CdZnSe2 (P3m1)
functional: LDA
highest phonon frequency at q = 0 for the cell used in the calculation: 217.7 1/cm

iridium(IV) oxide (P42/mnm), H_i^0 defect, 24-atom supercell, O-rich conditions
functional: SevenNet-l3i5 (machine-learned potential)
ΔEf: -0.1 eV

NbTaO5 (Pm), V_O^0 defect (next to 2 Nb and 1 Ta), 28-site supercell, all Δμ = 0 relative to the elemental phases
functional: GGA-PBE
remark: doubtful: it includes the strain energy of another functional's geometry
ΔEf: 5.2 eV

VSiC2 (P3m1), (11-20) surface plane, 7.8 Å thick film
functional: GGA-PBEsol
work function: 4.4 eV

GaAl6BAs8 (P3m1)
functional: GGA-PBEsol
remark: doubtful: the cell and its end members may not have kept one structure
excess enthalpy over a mechanical mixture of P3m1 Al3GaAs4 and P3m1 Al3BAs4: 9.394 meV atom⁻¹

C11b Cr2Al (I4/mmm)
functional: GGA-PBE
near-Fermi-level density of states (DOS, window half-width ≈ 0.4 eV): 0.756 states/eV per atom

PdPtGeSi (Pm)
functional: r²SCAN
unit-cell parameter a: 5.672 angstrom
cell parameter along the b axis: 3.599 angstrom
cell length c: 6.134 angstrom
lattice parameter β (conventional cell): 90.13 °

BiAl3AsSb (P3m1), (11-20) surface plane, 4.3 Å thick film
functional: LDA
remark: doubtful: it includes the strain energy of another functional's geometry
surface energy γ: 0.5 J/m2

GeCSi6 (P-42m)
functional: GGA-PBEsol
cell volume per atom: 17 Å3/atom

Ca3SrO4 (C2/m), (010) surface plane, 3.4 Å thick film
functional: PBE+D3
calculated band gap Eg: 2.3 eV

Al4CuTi (I4/mmm)
functional: GGA-PBEsol
unit-cell parameter a: 6.325 angstrom
cell length c: 5.481 angstrom

Hf4N3 (R3m), (11-20) surface plane, 8.0 Å thick film
functional: r²SCAN
work function: 3.6 eV